{"compound": "Tl2Cu2TiS4", "space_group": "P42/mcm", "method": "r2SCAN with spin-orbit coupling", "spin splitting at the top of the valence band with the r2SCAN meta-GGA [meV]": 0.000, "αR (VBM, r2SCAN) [eV Å]": 0.00, "r²SCAN spin-splitting energy ΔE at the CBM [meV]": 0.000, "αR (CBM, r2SCAN) [eV Å]": 0.00, "r2SCAN VBM valley splitting [meV]": 0.000}
{"compound": "As1 Cs2 I6 Tl1", "space_group": "Fm-3m", "method": "r2SCAN with spin-orbit coupling", "spin splitting at the top of the valence band with the r2SCAN meta-GGA [meV]": 0.000, "αR (VBM, r2SCAN) [eV Å]": 0.00, "conduction-band split-off energy (r2SCAN) [eV]": 0.614, "r²SCAN spin-splitting energy ΔE at the CBM [meV]": 0.000, "αR (CBM, r2SCAN) [eV Å]": 0.00}
{"compound": "BaB4O7", "space_group": "C2", "method": "r2SCAN with spin-orbit coupling", "spin splitting at the top of the valence band with the r2SCAN meta-GGA [meV]": 13, "αR (VBM, r2SCAN) [eV Å]": 0.08, "proportion of spin along one axis at the top of the valence band (r2SCAN meta-GGA) [%]": 87, "r²SCAN-calculated overall uniaxial share of spin polarisation at the valence band edge [%]": 84, "r²SCAN spin-splitting energy ΔE at the CBM [meV]": 38}
{"compound": "H2 K2 P1", "space_group": "Imm2", "method": "r2SCAN with spin-orbit coupling", "spin splitting at the top of the valence band with the r2SCAN meta-GGA [meV]": 0.000, "αR (VBM, r2SCAN) [eV Å]": 0.01, "r²SCAN spin-splitting energy ΔE at the CBM [meV]": 0.000, "αR (CBM, r2SCAN) [eV Å]": 0.01, "r2SCAN VBM valley splitting [meV]": 0.000}
{"compound": "RaPbBr4", "space_group": "R-3m", "method": "r2SCAN with spin-orbit coupling", "spin splitting at the top of the valence band with the r2SCAN meta-GGA [meV]": 0.000, "αR (VBM, r2SCAN) [eV Å]": 0.00, "conduction-band split-off energy (r2SCAN) [eV]": 1.42, "r²SCAN spin-splitting energy ΔE at the CBM [meV]": 0.000, "αR (CBM, r2SCAN) [eV Å]": 0.00}
{"compound": "K3 La1 Sb2", "space_group": "Ibam", "method": "r2SCAN with spin-orbit coupling", "spin splitting at the top of the valence band with the r2SCAN meta-GGA [meV]": 0.000, "αR (VBM, r2SCAN) [eV Å]": 0.00, "r²SCAN spin-splitting energy ΔE at the CBM [meV]": 0.000, "αR (CBM, r2SCAN) [eV Å]": 0.00, "r2SCAN VBM valley splitting [meV]": 0.000}
{"compound": "TlSbF6", "space_group": "R-3", "method": "r2SCAN with spin-orbit coupling", "spin splitting at the top of the valence band with the r2SCAN meta-GGA [meV]": 0.000, "αR (VBM, r2SCAN) [eV Å]": 0.00, "r²SCAN spin-splitting energy ΔE at the CBM [meV]": 0.000, "αR (CBM, r2SCAN) [eV Å]": 0.00, "r2SCAN VBM valley splitting [meV]": 0.000}
{"compound": "PdICl", "space_group": "Pc", "method": "r2SCAN with spin-orbit coupling", "spin splitting at the top of the valence band with the r2SCAN meta-GGA [meV]": 42, "αR (VBM, r2SCAN) [eV Å]": 0.42, "proportion of spin along one axis at the top of the valence band (r2SCAN meta-GGA) [%]": 83, "r²SCAN-calculated overall uniaxial share of spin polarisation at the valence band edge [%]": 82, "r²SCAN spin-splitting energy ΔE at the CBM [meV]": 21}
{"compound": "K2W3Mo3Te6", "space_group": "P-6", "method": "r2SCAN with spin-orbit coupling", "spin splitting at the top of the valence band with the r2SCAN meta-GGA [meV]": 9, "r²SCAN spin-splitting energy ΔE at the CBM [meV]": 37, "r2SCAN VBM valley splitting [meV]": 9}
{"compound": "Y3BiS6", "space_group": "Pm", "method": "r2SCAN with spin-orbit coupling", "spin splitting at the top of the valence band with the r2SCAN meta-GGA [meV]": 1, "αR (VBM, r2SCAN) [eV Å]": 0.03, "r²SCAN spin-splitting energy ΔE at the CBM [meV]": 31, "αR (CBM, r2SCAN) [eV Å]": 0.39, "uniaxial spin fraction at the CB edge (r2SCAN) [%]": 88}
{"compound": "Bi1 La1 O2 Se1", "space_group": "I4mm", "method": "r2SCAN with spin-orbit coupling", "spin splitting at the top of the valence band with the r2SCAN meta-GGA [meV]": 0.000, "αR (VBM, r2SCAN) [eV Å]": 0.00, "r²SCAN spin-splitting energy ΔE at the CBM [meV]": 44, "αR (CBM, r2SCAN) [eV Å]": 0.89, "uniaxial spin fraction at the CB edge (r2SCAN) [%]": 50}
{"compound": "Ge4TeSe3", "space_group": "P3m1", "method": "r2SCAN with spin-orbit coupling", "spin splitting at the top of the valence band with the r2SCAN meta-GGA [meV]": 20, "r²SCAN spin-splitting energy ΔE at the CBM [meV]": 0.000, "αR (CBM, r2SCAN) [eV Å]": 0.08, "uniaxial spin fraction at the CB edge (r2SCAN) [%]": 50, "overall proportion of CBM spin polarization along one axis from r2SCAN [%]": 50}
{"compound": "Bi1 Cs2 In1", "space_group": "I4_1cd", "method": "r2SCAN with spin-orbit coupling", "spin splitting at the top of the valence band with the r2SCAN meta-GGA [meV]": 6, "r²SCAN spin-splitting energy ΔE at the CBM [meV]": 3, "r2SCAN VBM valley splitting [meV]": 0.000}
{"compound": "Ca1 Se4 Sn1 Sr2", "space_group": "P4/mmm", "method": "r2SCAN with spin-orbit coupling", "spin splitting at the top of the valence band with the r2SCAN meta-GGA [meV]": 0.000, "αR (VBM, r2SCAN) [eV Å]": 0.00, "conduction-band split-off energy (r2SCAN) [eV]": 0.443, "r²SCAN spin-splitting energy ΔE at the CBM [meV]": 0.000, "αR (CBM, r2SCAN) [eV Å]": 0.00}
{"compound": "B2 Ba1 Hf1 O6", "space_group": "R-3c", "method": "r2SCAN with spin-orbit coupling", "spin splitting at the top of the valence band with the r2SCAN meta-GGA [meV]": 0.000, "αR (VBM, r2SCAN) [eV Å]": 0.00, "r²SCAN spin-splitting energy ΔE at the CBM [meV]": 0.000, "αR (CBM, r2SCAN) [eV Å]": 0.00, "r2SCAN VBM valley splitting [meV]": 0.000}
{"compound": "Ba1 Bi1 Na1", "space_group": "P-62m", "method": "r2SCAN with spin-orbit coupling", "spin splitting at the top of the valence band with the r2SCAN meta-GGA [meV]": 0.000, "αR (VBM, r2SCAN) [eV Å]": 0.00, "r²SCAN spin-splitting energy ΔE at the CBM [meV]": 0.000, "αR (CBM, r2SCAN) [eV Å]": 0.00, "r2SCAN VBM valley splitting [meV]": 0.000}